Calculated properties

1. In-Ga-Zn oxide (amorphous, 1:4:1 metal atomic ratio), 12 Zn atoms, defect-free, quenched sample 2: LAK on r2SCAN geometries (remark: such values missed their lab check; a learned potential made the glass) overall mean magnitude of the ⁶⁷Zn NMR quadrupolar coupling C_Q 18.8 MHz, mean absolute value of C_Q (e²qQ/h) for ⁶⁷Zn in the 7 ZnO4 polyhedra 22.2 MHz, mean absolute value of C_Q (e²qQ/h) for ⁶⁷Zn in the 5 ZnO5 polyhedra 14.0 MHz